Calculated properties

Compound & System & Functional & Remark & Result \\
\hline
O-transfer step from adsorbed MoO$_{2}$ to the Mo(110) surface, MoO$_{2}$* → MoO* + O* & - & rev-vdW-DF2 & this method missed its lab check; the saddle has no imaginary mode on a rigid slab; an earlier saddle may be higher & intrinsic activation energy of the surface step, from the adsorbed reactant 0.17 eV \\
the reaction CH3N* → CH3* + N* on Al-terminated Al3Ta(110) & - & optB88-vdW//rev-vdW-DF2 & the same calculation in rev-vdW-DF2 missed its lab check & intrinsic activation energy of the surface step, from the adsorbed reactant 2.03 eV \\
the reaction NH3* → NH2* + H* on Ir(111) precovered with 1.9 (MeCp) per nm² & 1.61 nm² cell & r2SCAN+rVV10//rev-vdW-DF2 & the same calculation in rev-vdW-DF2 missed its lab check on clean surfaces' barriers & intrinsic activation energy of the surface step, from the adsorbed reactant 1.09 eV; E$_{a}$,rev (from separately adsorbed products) 0.96 eV \\
reaction (EtCp)* → cyclo[C(CHCH3)CHCHCHCH]* + H* on Si-terminated CoSi2(111) & - & RPBE//rev-vdW-DF2 & the barrier may be too low, as DFT didn't follow the whole path & intrinsic activation energy of the surface step, from the adsorbed reactant 1.12 eV \\
the reaction Al(N(CH3)2)3* → Al(N(CH3)2)2* + N(CH3)2* on Al-terminated RuAl(100) & - & RPBE//rev-vdW-DF2 & - & intrinsic activation energy of the surface step, from the adsorbed reactant 0.64 eV; transition-state energy relative to the gas-phase reactant -0.51 eV \\
dissociation of adsorbed PF$_{3}$ into PF$_{2}$* and F* on Si-terminated t-MoSi$_{2}$(112) (tetragonal) & - & rev-vdW-DF2 & this method missed its lab check & intrinsic activation energy of the surface step, from the adsorbed reactant 0.04 eV; transition-state energy relative to the gas-phase reactant -0.35 eV \\
dissociation of adsorbed Ti(C$_{6}$H$_{6}$)$_{2}$ into adsorbed Ti(C$_{6}$H$_{6}$) and C$_{6}$H$_{6}$ on the Al-terminated Al$_{3}$Ti(110) surface & - & rev-vdW-DF2 & this method missed its lab check; DFT didn't follow the whole path & intrinsic activation energy of the surface step, from the adsorbed reactant 0.93 eV; transition-state energy relative to the gas-phase reactant 0.14 eV \\
decomposition of adsorbed SiHBr to adsorbed SiBr and adsorbed H on silicon-terminated TiSi(210) (indexed with b < c < a) & - & r2SCAN+rVV10//rev-vdW-DF2 & the same calculation in rev-vdW-DF2 missed its lab check & intrinsic activation energy of the surface step, from the adsorbed reactant 0.54 eV \\
CH$_{2}$C(a) → CHC(a) + H(a) on NiSi(111)-Ni/Si & - & r2SCAN+rVV10//rev-vdW-DF2 & the same calculation in rev-vdW-DF2 missed its lab check & intrinsic activation energy of the surface step, from the adsorbed reactant 1.68 eV \\
the reaction CH3CH(CH3)N* → CH3C(CH3)N* + H* on Si-terminated NiSi2(111) & - & optB88-vdW//rev-vdW-DF2 & the same calculation in rev-vdW-DF2 missed its lab check & intrinsic activation energy of the surface step, from the adsorbed reactant 0.59 eV \\
reaction Rh(C2H4)2(acac)* → Rh(CH3C(O)CHC(CH2)O)(C2H4)2* + H* on Rh(111) precovered with 23.5 B per nm² & 1.57 nm² cell, acac: acetylacetonate & r2SCAN+rVV10//rev-vdW-DF2 & the same calculation in rev-vdW-DF2 missed its lab check on clean surfaces' barriers; an adsorbed state may be short-lived; the layer has a lower arrangement that the search missed; the search may have missed a lower arrangement of the layer; the slab's lower magnetic state isn't used & intrinsic activation energy of the surface step, from the adsorbed reactant 1.35 eV \\
reaction Rh(CH2CCH2)* → Rh* + CH2CCH2* on Si-terminated MnP-type RhSi(011) (axes b < a < c) & - & rev-vdW-DF2 & this method missed its lab check; a much lower path may exist & intrinsic activation energy of the surface step, from the adsorbed reactant 1.20 eV \\
reaction SiHI$_{3}$(a) → SiI$_{3}$(a) + H(a) on δ-Ni$_{2}$Si(100), Ni termination, b < a < c axis convention & - & rev-vdW-DF2 & this method missed its lab check; it probably has a faster way to split & intrinsic activation energy of the surface step, from the adsorbed reactant 0.02 eV; transition-state energy relative to the gas-phase reactant -2.41 eV \\
elementary step cyclo[CCHCHCHCH]* → cyclo[CCCHCHCH]* + H* on the Al/Rh-terminated RhAl(110) surface & - & r2SCAN+rVV10//rev-vdW-DF2 & the same calculation in rev-vdW-DF2 missed its lab check & intrinsic activation energy of the surface step, from the adsorbed reactant 0.52 eV \\
the reaction CHC* → CH* + C* on Si-terminated Mo5Si3(110) & - & r2SCAN+rVV10//rev-vdW-DF2 & the same calculation in rev-vdW-DF2 missed its lab check; the barrier may be far too high, as the path may not begin at the reactant's lowest pose & intrinsic activation energy of the surface step, from the adsorbed reactant 1.78 eV \\
the reaction SiH2Cl2* → SiH2Cl* + Cl* on Si-terminated C54-TiSi2(111) precovered with 10.3 Cl per nm² & 1.36 nm² cell & RPBE//rev-vdW-DF2 & the surface itself rearranges; the layer rearranges into a lower form than its reference; an adsorbed state may be short-lived; the layer has a lower arrangement that the search missed; counts from the reactant's rearranged layer; may include a further rebuilding of the surface; only an estimate, as no saddle converged; the reactant is unbound in this method, so this means little & intrinsic activation energy of the surface step, from the adsorbed reactant 4.10 eV \\
the reaction Hdmpd* → dmpd* + H* on Ru(0001) & Hdmpd: 2,4-dimethyl-1,3-pentadiene, dmpd: 2,4-dimethylpentadienyl & rev-vdW-DF2 & this method missed its lab check & intrinsic activation energy of the surface step, from the adsorbed reactant 0.43 eV; transition-state energy relative to the gas-phase reactant -2.10 eV \\
the reaction BHCl* → BCl* + H* on W(110) & - & rev-vdW-DF2 & this method missed its lab check & intrinsic activation energy of the surface step, from the adsorbed reactant 0.21 eV \\
*SiH$_{2}$Cl$_{2}$ → *SiHCl$_{2}$ + *H on NbSi$_{2}$(10$\bar{1}$2) (Si-terminated) & - & rev-vdW-DF2 & this method missed its lab check & intrinsic activation energy of the surface step, from the adsorbed reactant 0.02 eV; transition-state energy relative to the gas-phase reactant -0.92 eV \\
TiNF$_{3}$* decomposition to TiF$_{3}$* + N* on the mixed N–Ti termination of TiN(100) & - & RPBE//rev-vdW-DF2 & the saddle has no imaginary mode on a rigid slab; the top lies below the separated reactants or products & intrinsic activation energy of the surface step, from the adsorbed reactant 2.49 eV \\
the reaction cyclo[CCHCH2CH2CHCHCHCH]* → cyclo[CCHCH2CHCHCHCHCH]* + H* on Si-terminated IrSi(011) (axes b < a < c) & - & r2SCAN+rVV10//rev-vdW-DF2 & the same calculation in rev-vdW-DF2 missed its lab check & intrinsic activation energy of the surface step, from the adsorbed reactant 1.18 eV \\
fragmentation of surface-bound SiClN(CH$_{3}$)$_{2}$ into N(CH$_{3}$)$_{2}$ and SiCl adsorbates on ZrSi$_{2}$(021) (Si as the terminating layer, unit cell edges c < a < b) & - & rev-vdW-DF2 & this method missed its lab check & intrinsic activation energy of the surface step, from the adsorbed reactant 0.40 eV \\
the reaction Al(N(CH3)2)2(CH3)* → Al(N(CH3)2)(CH3)* + N(CH3)2* on Al-terminated γ-TiAl(110) & - & optB88-vdW//rev-vdW-DF2 & the same calculation in rev-vdW-DF2 missed its lab check & intrinsic activation energy of the surface step, from the adsorbed reactant 0.79 eV; transition-state energy relative to the gas-phase reactant -1.91 eV \\
surface reaction Ta(NH$_{2}$)Cl(ads) → Ta(HCl)(NH)(ads) on N-terminated ε-TaN(10$\bar{1}$1) & - & optB88-vdW//rev-vdW-DF2 & the same calculation in rev-vdW-DF2 missed its lab check & intrinsic activation energy of the surface step, from the adsorbed reactant 2.99 eV \\